First-principles data

Crystal, Space group, Method, Remark, Magnetic moment [μB per atom]
LaTiO2N, I212121, r²SCAN, -, 0.0
BaSr3O4, Pm-3m, PBE0, -, 0.0
MgHg3Cd8S12, P1, HSEsol, -, 0.0
FeIn7V8O28, P1, r2SCAN+U, the magnetic order is undecided, 0.2
Mn2BiO6, P-31m, r²SCAN, -, 0.6
V3Ba2O9, Cc, r2SCAN+U, -, 0.0
Pt3Y4Si, Pm, r²SCAN, -, 0.0
PtCdSi, P4/nmm, r²SCAN, -, 0.0